- Zn_Cu substitution at the CSL Σ5 (310)[001] symmetric tilt boundary in θ CuAl2, one solute atom per 0.91 nm²: r2SCAN meta-GGA (remark: not checked against measurements) E_seg at the most stable segregation site, relative to a substitutional site in bulk CuAl2 (negative if bound) -0.02 eV
- V_O with 2 N substituting for 2 adjacent O, near the amorphous SiO2/amorphous InGaZnO4 interface, 3.3 Å into the amorphous InGaZnO4 from interface 1: HSE06 hybrid DFT (remark: one site in one model) net spin moment, q = +3 1 Bohr magnetons, Hirshfeld spin population of the most spin-polarized atom, N, charge state +3 0.56 Bohr magnetons